DFT results

Formula & Space group & Theory & Result \\
\hline
Sr2Ni(SeO3)3 & P-1 & r2SCAN+U & mean Bader atomic volume of strontium 17.1 Å3; mean Bader atomic volume of nickel 9.2 Å3; mean Bader atomic volume of selenium 16.0 Å3; mean Bader atomic volume of oxygen 14.9 Å3 \\
Sr3Fe2O5 & Immm & r2SCAN+U & mean Bader atomic volume of strontium 16.2 Å3; mean Bader atomic volume of iron 12.7 Å3; mean Bader atomic volume of oxygen 14.3 Å3 \\
C7H12Cl3NO4 & P-1 & r2SCAN+rVV10 & mean Bader atomic volume of carbon 7.0 Å3; mean Bader atomic volume of hydrogen 5.1 Å3; mean Bader atomic volume of oxygen 16.6 Å3; mean Bader atomic volume of nitrogen 12.6 Å3; mean Bader atomic volume of chlorine 28.7 Å3 \\
ZrPd5Al & P4/mmm & DFT-r2SCAN & mean Bader atomic volume of zirconium 12.5 Å3; mean Bader atomic volume of palladium 18.8 Å3; mean Bader atomic volume of aluminum 5.7 Å3 \\